Relaxed structures from a DFT study of TiO2 (P42/mnm); rutile-type structure, in tension along [100]

They can include metastable forms, forms that only their symmetry keeps from distorting, and reference structures, such as a clean host or a free molecule. Many lattices were held, and may come from another functional.

The crystal (TiO2), relaxed in r2SCAN with its tensile strain held at 1% and its other strains free:
{"group": "Pnnm", "cell": {"a": 4.569, "b": 4.643, "c": 2.949}, "sites": [["O", "4g", 0.1987, 0.8082, 0.5], ["Ti", "2a", 0, 0, 0]]}

The crystal (TiO2), relaxed in r2SCAN with its tensile strain held at 2.5% and its other strains free:
{"group": "Pnnm", "cell": {"a": 4.528, "b": 4.712, "c": 2.942}, "sites": [["O", "4g", 0.2029, 0.8125, 0.5], ["Ti", "2a", 0, 0, 0]]}

The crystal (TiO2), relaxed in r2SCAN with its tensile strain held at 5% and its other strains free:
{"group": "Pnnm", "cell": {"a": 4.464, "b": 4.827, "c": 2.93}, "sites": [["O", "4g", 0.2085, 0.818, 0.5], ["Ti", "2a", 0, 0, 0]]}

The crystal (TiO2), relaxed in r2SCAN with its tensile strain held at 7.5% and its other strains free:
{"group": "Pnnm", "cell": {"a": 4.408, "b": 4.942, "c": 2.919}, "sites": [["O", "4g", 0.2122, 0.8219, 0.5], ["Ti", "2a", 0, 0, 0]]}

The crystal (TiO2), relaxed in r2SCAN with its tensile strain held at 10% and its other strains free:
{"group": "Pnnm", "cell": {"a": 4.359, "b": 5.057, "c": 2.907}, "sites": [["O", "4g", 0.2146, 0.825, 0.5], ["Ti", "2a", 0, 0, 0]]}

The crystal (TiO2), relaxed in r2SCAN with its tensile strain held at 12.5% and its other strains free:
{"group": "Pnnm", "cell": {"a": 4.318, "b": 5.171, "c": 2.896}, "sites": [["O", "4g", 0.2156, 0.8269, 0.5], ["Ti", "2a", 0, 0, 0]]}

The crystal (TiO2), relaxed in r2SCAN with its tensile strain held at 15% and its other strains free:
{"group": "Pnnm", "cell": {"a": 4.278, "b": 5.286, "c": 2.886}, "sites": [["O", "4g", 0.2167, 0.8296, 0.5], ["Ti", "2a", 0, 0, 0]]}

The crystal (TiO2), relaxed in r2SCAN with its tensile strain held at 17.5% and its other strains free:
{"group": "Pnnm", "cell": {"a": 4.246, "b": 5.401, "c": 2.877}, "sites": [["O", "4g", 0.2167, 0.8316, 0.5], ["Ti", "2a", 0, 0, 0]]}

The crystal (TiO2), relaxed in r2SCAN with its tensile strain held at 20% and its other strains free:
{"group": "Pnnm", "cell": {"a": 4.216, "b": 5.516, "c": 2.869}, "sites": [["O", "4g", 0.2167, 0.834, 0.5], ["Ti", "2a", 0, 0, 0]]}

The crystal (TiO2), relaxed in r2SCAN with its tensile strain held at 22.5% and its other strains free:
{"group": "Pnnm", "cell": {"a": 4.192, "b": 5.631, "c": 2.862}, "sites": [["O", "4g", 0.2161, 0.8361, 0], ["Ti", "2b", 0, 0, 0.5]]}

The crystal (TiO2), relaxed in r2SCAN with its tensile strain held at 25% and its other strains free:
{"group": "Pnnm", "cell": {"a": 4.169, "b": 5.746, "c": 2.856}, "sites": [["O", "4g", 0.2162, 0.8394, 0], ["Ti", "2b", 0, 0, 0.5]]}

The crystal (TiO2), relaxed in r2SCAN with its tensile strain held at 32.5% and its other strains free:
{"group": "Pnnm", "cell": {"a": 4.122, "b": 6.091, "c": 2.842}, "sites": [["O", "4g", 0.2135, 0.8465, 0.5], ["Ti", "2a", 0, 0, 0]]}

The crystal (TiO2), relaxed in r2SCAN with its tensile strain held at 35% and its other strains free:
{"group": "Pnnm", "cell": {"a": 4.11, "b": 6.206, "c": 2.838}, "sites": [["O", "4g", 0.2129, 0.8492, 0.5], ["Ti", "2a", 0, 0, 0]]}

The crystal (TiO2), relaxed in r2SCAN with its tensile strain held at 27.5% and its other strains free:
{"group": "Pnnm", "cell": {"a": 4.152, "b": 5.861, "c": 2.851}, "sites": [["O", "4g", 0.2152, 0.8416, 0.5], ["Ti", "2a", 0, 0, 0]]}

The crystal (TiO2), relaxed in r2SCAN with its tensile strain held at 30% and its other strains free:
{"group": "Pnnm", "cell": {"a": 4.138, "b": 5.976, "c": 2.846}, "sites": [["O", "4g", 0.2142, 0.8441, 0.5], ["Ti", "2a", 0, 0, 0]]}

The crystal (TiO2), relaxed in PBEsol with its tensile strain held at 1% and its other strains free:
{"group": "Pnnm", "cell": {"a": 4.563, "b": 4.638, "c": 2.935}, "sites": [["O", "4g", 0.199, 0.8081, 0.5], ["Ti", "2a", 0, 0, 0]]}

The crystal (TiO2), relaxed in PBEsol with its tensile strain held at 2.5% and its other strains free:
{"group": "Pnnm", "cell": {"a": 4.52, "b": 4.707, "c": 2.929}, "sites": [["O", "4g", 0.2036, 0.8127, 0.5], ["Ti", "2a", 0, 0, 0]]}

The crystal (TiO2), relaxed in PBEsol with its tensile strain held at 5% and its other strains free:
{"group": "Pnnm", "cell": {"a": 4.453, "b": 4.821, "c": 2.917}, "sites": [["O", "4g", 0.2095, 0.8183, 0.5], ["Ti", "2a", 0, 0, 0]]}

The crystal (TiO2), relaxed in PBEsol with its tensile strain held at 7.5% and its other strains free:
{"group": "Pnnm", "cell": {"a": 4.396, "b": 4.936, "c": 2.905}, "sites": [["O", "4g", 0.2132, 0.822, 0], ["Ti", "2b", 0, 0, 0.5]]}

The crystal (TiO2), relaxed in PBEsol with its tensile strain held at 10% and its other strains free:
{"group": "Pnnm", "cell": {"a": 4.344, "b": 5.051, "c": 2.894}, "sites": [["O", "4g", 0.2157, 0.8249, 0.5], ["Ti", "2a", 0, 0, 0]]}

The crystal (TiO2), relaxed in PBEsol with its tensile strain held at 12.5% and its other strains free:
{"group": "Pnnm", "cell": {"a": 4.299, "b": 5.166, "c": 2.883}, "sites": [["O", "4g", 0.2169, 0.8268, 0], ["Ti", "2b", 0, 0, 0.5]]}

The crystal (TiO2), relaxed in PBEsol with its tensile strain held at 15% and its other strains free:
{"group": "Pnnm", "cell": {"a": 4.258, "b": 5.281, "c": 2.873}, "sites": [["O", "4g", 0.2181, 0.8293, 0], ["Ti", "2b", 0, 0, 0.5]]}

The crystal (TiO2), relaxed in PBEsol with its tensile strain held at 17.5% and its other strains free:
{"group": "Pnnm", "cell": {"a": 4.222, "b": 5.395, "c": 2.865}, "sites": [["O", "4g", 0.2186, 0.8317, 0], ["Ti", "2b", 0, 0, 0.5]]}

The crystal (TiO2), relaxed in PBEsol with its tensile strain held at 20% and its other strains free:
{"group": "Pnnm", "cell": {"a": 4.191, "b": 5.51, "c": 2.857}, "sites": [["O", "4g", 0.2183, 0.8337, 0.5], ["Ti", "2a", 0, 0, 0]]}

The crystal (TiO2), relaxed in PBEsol with its tensile strain held at 22.5% and its other strains free:
{"group": "Pnnm", "cell": {"a": 4.165, "b": 5.625, "c": 2.85}, "sites": [["O", "4g", 0.2176, 0.8356, 0], ["Ti", "2b", 0, 0, 0.5]]}

The crystal (TiO2), relaxed in PBEsol with its tensile strain held at 25% and its other strains free:
{"group": "Pnnm", "cell": {"a": 4.14, "b": 5.74, "c": 2.844}, "sites": [["O", "4g", 0.2173, 0.8383, 0], ["Ti", "2b", 0, 0, 0.5]]}

The crystal (TiO2), relaxed in PBEsol with its tensile strain held at 32.5% and its other strains free:
{"group": "Pnnm", "cell": {"a": 4.086, "b": 6.084, "c": 2.831}, "sites": [["O", "4g", 0.2146, 0.8451, 0.5], ["Ti", "2a", 0, 0, 0]]}

The crystal (TiO2), relaxed in PBEsol with its tensile strain held at 35% and its other strains free:
{"group": "Pnnm", "cell": {"a": 4.07, "b": 6.199, "c": 2.827}, "sites": [["O", "4g", 0.2143, 0.8484, 0], ["Ti", "2b", 0, 0, 0.5]]}

The crystal (TiO2), relaxed in PBEsol with its tensile strain held at 30% and its other strains free:
{"group": "Pnnm", "cell": {"a": 4.101, "b": 5.969, "c": 2.834}, "sites": [["O", "4g", 0.2157, 0.8431, 0.5], ["Ti", "2a", 0, 0, 0]]}

The crystal (TiO2), relaxed in PBEsol with its tensile strain held at 27.5% and its other strains free:
{"group": "Pnnm", "cell": {"a": 4.119, "b": 5.855, "c": 2.839}, "sites": [["O", "4g", 0.2163, 0.8404, 0.5], ["Ti", "2a", 0, 0, 0]]}

The crystal (TiO2), relaxed in RPBE with its tensile strain held at 1% and its other strains free:
{"group": "Pnnm", "cell": {"a": 4.663, "b": 4.734, "c": 2.974}, "sites": [["O", "4g", 0.1963, 0.8086, 0.5], ["Ti", "2a", 0, 0, 0]]}

The crystal (TiO2), relaxed in RPBE with its tensile strain held at 2.5% and its other strains free:
{"group": "Pnnm", "cell": {"a": 4.628, "b": 4.804, "c": 2.967}, "sites": [["O", "4g", 0.1996, 0.8123, 0.5], ["Ti", "2a", 0, 0, 0]]}

The crystal (TiO2), relaxed in RPBE with its tensile strain held at 5% and its other strains free:
{"group": "Pnnm", "cell": {"a": 4.571, "b": 4.922, "c": 2.955}, "sites": [["O", "4g", 0.2039, 0.8173, 0.5], ["Ti", "2a", 0, 0, 0]]}

The crystal (TiO2), relaxed in RPBE with its tensile strain held at 7.5% and its other strains free:
{"group": "Pnnm", "cell": {"a": 4.522, "b": 5.039, "c": 2.944}, "sites": [["O", "4g", 0.2069, 0.8212, 0], ["Ti", "2b", 0, 0, 0.5]]}

The crystal (TiO2), relaxed in RPBE with its tensile strain held at 10% and its other strains free:
{"group": "Pnnm", "cell": {"a": 4.483, "b": 5.156, "c": 2.932}, "sites": [["O", "4g", 0.2087, 0.8247, 0.5], ["Ti", "2a", 0, 0, 0]]}

The crystal (TiO2), relaxed in RPBE with its tensile strain held at 12.5% and its other strains free:
{"group": "Pnnm", "cell": {"a": 4.448, "b": 5.273, "c": 2.921}, "sites": [["O", "4g", 0.2095, 0.8274, 0.5], ["Ti", "2a", 0, 0, 0]]}

The crystal (TiO2), relaxed in RPBE with its tensile strain held at 15% and its other strains free:
{"group": "Pnnm", "cell": {"a": 4.42, "b": 5.39, "c": 2.912}, "sites": [["O", "4g", 0.2097, 0.8299, 0], ["Ti", "2b", 0, 0, 0.5]]}

The crystal (TiO2), relaxed in RPBE with its tensile strain held at 17.5% and its other strains free:
{"group": "Pnnm", "cell": {"a": 4.396, "b": 5.507, "c": 2.904}, "sites": [["O", "4g", 0.21, 0.8331, 0.5], ["Ti", "2a", 0, 0, 0]]}

The crystal (TiO2), relaxed in RPBE with its tensile strain held at 20% and its other strains free:
{"group": "Pnnm", "cell": {"a": 4.379, "b": 5.625, "c": 2.896}, "sites": [["O", "4g", 0.2096, 0.836, 0.5], ["Ti", "2a", 0, 0, 0]]}

The crystal (TiO2), relaxed in RPBE with its tensile strain held at 22.5% and its other strains free:
{"group": "Pnnm", "cell": {"a": 4.368, "b": 5.742, "c": 2.889}, "sites": [["O", "4g", 0.2088, 0.8388, 0.5], ["Ti", "2a", 0, 0, 0]]}

The crystal (TiO2), relaxed in RPBE with its tensile strain held at 27.5% and its other strains free:
{"group": "Pnnm", "cell": {"a": 4.36, "b": 5.976, "c": 2.878}, "sites": [["O", "4g", 0.2062, 0.8442, 0.5], ["Ti", "2a", 0, 0, 0]]}

The crystal (TiO2), relaxed in RPBE with its tensile strain held at 30% and its other strains free:
{"group": "Pnnm", "cell": {"a": 4.365, "b": 6.093, "c": 2.874}, "sites": [["O", "4g", 0.2045, 0.8465, 0.5], ["Ti", "2a", 0, 0, 0]]}

The crystal (TiO2), relaxed in RPBE with its tensile strain held at 25% and its other strains free:
{"group": "Pnnm", "cell": {"a": 4.362, "b": 5.859, "c": 2.883}, "sites": [["O", "4g", 0.2073, 0.8411, 0.5], ["Ti", "2a", 0, 0, 0]]}
